DFT results

r2SCAN on HSE06 geometries predicts that the As(N)-Fe(Ga) complex in wurtzite GaN (P6₃mc) (charge -1, spin 2, about C1 symmetry, nucleus: Ga with 4 N at 1.90 to 1.96 Å, 3.27 Å from the atom with the most spin) has a ⁶⁹Ga quadrupole coupling constant of -16.1 MHz and a site spin magnetisation (Voronoi-cell integration) of 0.006 electrons.